Simulation summary

According to DD-RSH-CAM, a neutral lead-on-iron antisite (site 2 of 2) in PbFe$_2$P$_4$O$_{14}$ [P$\bar{1}$] (42-site supercell) (remark: not the ground state; doubtful) has a computed largest energy gap near the Fermi level of 2.242 eV.
According to hybrid DFT (HSE06), a neutral indium monovacancy (site 2 of 7) in In$_7$GaPAs$_7$ [P1] (32-site supercell) has a computed largest energy gap near the Fermi level of 0.409 eV and a computed ε(lowest unoccupied) − ε(highest occupied) of 0.000 eV.
According to hybrid DFT (HSE06), an oxygen substitutional on fluorine (site 1 of 3) in NiBiF$_5$ [C2/c] (1/20 substitution) (remark: not the ground state) has a computed largest energy gap near the Fermi level of 2.526 eV, a computed ε(lowest unoccupied) − ε(highest occupied) of 2.323 eV, a net magnetic moment of the simulation cell (spin only) of 9 Bohr magnetons and a maximum spin magnetic moment on a single atom of 1.855 Bohr magnetons.
At the hybrid DFT (HSE06) level, a copper substitutional on magnesium in SrMg$_2$F$_6$ [P$\bar{3}$1m] (1/6 substitution) shows a computed largest energy gap near the Fermi level of 4.613 eV, a computed ε(lowest unoccupied) − ε(highest occupied) of 4.613 eV, a net magnetic moment of the simulation cell (spin only) of 1 Bohr magnetons and a maximum spin magnetic moment on a single atom of 0.841 Bohr magnetons.